Calculated properties

Q: What does r2SCAN meta-GGA give for the (221) surface plane of Zr3Ge2 (zirconium germanide) (P4/mbm)?
A: The vacuum work function is 3.88 eV.

Q: What does r2SCAN meta-GGA give for the (21-30) surface plane of Ta5Al3C (tantalum aluminum carbide) (P6_3/mcm)?
A: The vacuum work function is 4.57 eV.

Q: What does r2SCAN meta-GGA give for the Sc3Se2Te2(001) surface (C2/m)?
A: The vacuum work function is 4.33 eV.

Q: What does r2SCAN+D4 give for the AgSb2Te4(0001) surface (R-3m)?
A: The vacuum work function is 4.90 eV.

Q: What does r2SCAN meta-GGA give for the (010) surface plane of CuSn2As3 (copper tin arsenide) (Cc)?
A: The vacuum work function is 4.69 eV.

Task: estimate the r2SCAN meta-GGA result for the (10-10) surface of Nb4GaC3 (P63/mmc).
Answer: vacuum work function 3.82 eV

Task: estimate the r2SCAN+rVV10 result for the (312) surface of Th2Ag (I4/mcm).
Answer: vacuum work function 3.46 eV

Q: What does r2SCAN meta-GGA give for the (010) surface of NaSr2Ga7 (C222)?
A: The vacuum work function is 2.50 eV.

Q: What does r2SCAN meta-GGA give for the intermetallic BaIrIn2(041) surface (Cmcm)?
A: The vacuum work function is 3.12 eV.

Q: What does r2SCAN+rVV10 give for the intermetallic YScAl(041) surface (Cmcm)?
A: The vacuum work function is 3.45 eV.

Task: estimate the r2SCAN meta-GGA result for the intermetallic Ba5Sn3(001) surface (I4/mcm).
Answer: vacuum work function 3.16 eV

Task: estimate the r2SCAN meta-GGA result for the intermetallic Nb3Ru4Zn(201) surface (P4/mmm).
Answer: vacuum work function 3.88 eV

Q: What does r2SCAN meta-GGA give for the (01-18) surface plane of CuHf4N3 (copper hafnium nitride) (R-3m)?
A: The vacuum work function is 3.02 eV.

Q: What does r2SCAN meta-GGA give for the intermetallic Ta2FeAl3(10-10) surface (P6_3/mmc)?
A: The vacuum work function is 4.20 eV.

Q: What does RPBE give for the (201) surface of BiPdS (P213)?
A: The vacuum work function is 4.52 eV.

Task: estimate the r2SCAN+rVV10 result for the intermetallic La4Pd3Bi8(114) surface (P-4m2).
Answer: vacuum work function 4.01 eV

Q: What does r2SCAN meta-GGA give for the (100) surface plane of Mg3Rh4As (magnesium rhodium arsenide) (I4/mmm)?
A: The vacuum work function is 4.33 eV.

Q: What does r2SCAN meta-GGA give for the (211) surface plane of HoRh4Si2 (holmium rhodium silicide) (Pnma)?
A: The vacuum work function is 3.98 eV.

Q: What does r2SCAN meta-GGA give for the (110) surface plane of Ba3O2 (barium oxide) (I4_1md)?
A: The vacuum work function is 2.07 eV.

Task: estimate the r2SCAN+rVV10 result for the (101) surface of NbIr (P4/mmm).
Answer: vacuum work function 4.33 eV

Task: estimate the DFT (PBEsol) result for the intermetallic MgZr8(131) surface (Cmcm).
Answer: vacuum work function 3.48 eV

Task: estimate the r2SCAN meta-GGA result for the intermetallic La3Ni3Ga(021) surface (Cmcm) (non-spin-polarized).
Answer: vacuum work function 2.55 eV

Q: What does r2SCAN meta-GGA give for the intermetallic Ta2Cu(105) surface (I4/mmm)?
A: The vacuum work function is 4.14 eV.

Task: estimate the r2SCAN meta-GGA result for the (10-12) surface plane of titanium monophosphide (TiP) (P6_3/mmc).
Answer: vacuum work function 3.35 eV

Q: What does r2SCAN+rVV10 give for the intermetallic RbAu2Bi4(101) surface (P4_2/mnm)?
A: The vacuum work function is 3.34 eV.

Task: estimate the r2SCAN+rVV10 result for the intermetallic Y3Pt4Ga7(112) surface (C2/m).
Answer: vacuum work function 4.15 eV

Q: What does DFT (PBEsol) give for the Sb2SiTiZr4(100) surface (I4/mcm)?
A: The vacuum work function is 3.99 eV.

Task: estimate the r2SCAN meta-GGA result for the intermetallic Sc5Ru3(10-11) surface (P6_3/mcm).
Answer: vacuum work function 3.44 eV

Task: estimate the r2SCAN meta-GGA result for the (113) surface of CaPd4P3 (P4/mmm).
Answer: vacuum work function 4.02 eV

Task: estimate the r2SCAN+rVV10 result for the intermetallic Ba5In2Bi6(110) surface (Pbam).
Answer: vacuum work function 3.49 eV

Task: estimate the r2SCAN+rVV10 result for the (111) surface of Y6Cu2Ag (Immm).
Answer: vacuum work function 3.38 eV

Q: What does r2SCAN meta-GGA give for the (10-3) surface plane of Ta7Nb8PbC16 (tantalum niobium lead carbide) (P-1)?
A: The vacuum work function is 3.55 eV.